compound; space group; expt.; functional; remark; result
1T-silicon ditelluride; P-3m1; -; r2SCAN, from the optical spectrum; -; free-carrier plasma frequency ω_p 3.62 eV
spinel Dy2MgS4; -; Dy2MgS4 (monoclinic): band gap 2.38 eV (single crystal); HSE06; 4f levels left out; calculated E_gap 2.7 eV
LaPd5; P6/mmm; -; r2SCAN; -; "r2SCAN resistivity of a square wire of width 8 nm at 300 K, including any spin-orbit correction 50.4 μΩ-cm; r2SCAN Drude scattering time τ of electrons at 300 K, including any SOC correction 6.3 fs; Ziman resistivity ρ_e-ph at T = 77 K (r²SCAN plus SOC correction, if any) 10.45 μΩ-cm; Drude plasma frequency from r2SCAN, SOC-corrected where applicable 4.02 eV; relative increase in electron-phonon resistivity with temperature at 300 K in r²SCAN (spin-orbit correction included, if any) 0.342 % per K; resistivity anisotropy ρ_max/ρ_min 1.24"
Ti2MoIr; Fm-3m; -; r2SCAN; -; E_f -0.7 eV atom⁻¹